DFT results

Task: estimate the r2SCAN meta-GGA result for Co5RhAl6 [Cmmm, No. 65].
Answer: field gradient Vzz (Rh) 2.23 ×10²¹ V/m² and field gradient's asymmetry (Rh) 0.07

Task: estimate the r2SCAN meta-GGA result for Ti3Ta2NbC6 [C2/m, No. 12].
Answer: field gradient Vzz (Ta) -2.38 ×10²¹ V/m², field gradient's asymmetry (Ta) 0.03, quadrupole coupling size (Ta) 183 MHz, highest NQR line (Ta) 39.1 MHz, field gradient Vzz (Nb) -0.77 ×10²¹ V/m² and field gradient's asymmetry (Nb) 0.26

Q: What does r2SCAN meta-GGA give for Ba2ScTiS6 [R-3m, No. 166]?
A: The field gradient Vzz (Ti) is -0.85 ×10²¹ V/m², the field gradient's asymmetry (Ti) is 0.00, the quadrupole coupling size (Ti) is 5.06 MHz and the highest NQR line (Ti) is 1.08 MHz.

Task: estimate the r2SCAN meta-GGA result for Sr2Au4Ge3Sb [P-4m2, No. 115].
Answer: field gradient Vzz (Sr) 1.58 ×10²¹ V/m², field gradient's asymmetry (Sr) 0.27, quadrupole coupling size (Sr) 11.6 MHz, highest NQR line (Sr) 1.93 MHz, field gradient Vzz (Sb) -10.6 ×10²¹ V/m² and field gradient's asymmetry (Sb) 0.00

Q: What does r2SCAN meta-GGA give for Sr2AgSi3 [Fmmm, No. 69]?
A: The field gradient Vzz (Ag) is 15.8 ×10²¹ V/m² and the field gradient's asymmetry (Ag) is 0.05.

Q: What does r2SCAN meta-GGA give for Y3MnIn3Ge2 [P-62m, No. 189]?
A: The field gradient Vzz (Y) is -1.79 ×10²¹ V/m², the field gradient's asymmetry (Y) is 0.57, the field gradient Vzz (Mn) is -0.48 ×10²¹ V/m², the field gradient's asymmetry (Mn) is 0.00, the quadrupole coupling size (Mn) is 3.84 MHz and the highest NQR line (Mn) is 1.15 MHz.

Task: estimate the r2SCAN meta-GGA result for BaMg6 [Pnma, No. 62].
Answer: field gradient Vzz (Ba) 3.04 ×10²¹ V/m², field gradient's asymmetry (Ba) 0.96, quadrupole coupling size (Ba) 17.4 MHz and highest NQR line (Ba) 9.92 MHz

Task: estimate the r2SCAN+rVV10 result for CsHgScSe3 [Cmcm, No. 63].
Answer: field gradient Vzz (Cs) 8.01 ×10²¹ V/m², field gradient's asymmetry (Cs) 0.20, quadrupole coupling size (Cs) 0.665 MHz, highest NQR line (Cs) 0.142 MHz, field gradient Vzz (Sc) 2.52 ×10²¹ V/m² and field gradient's asymmetry (Sc) 0.04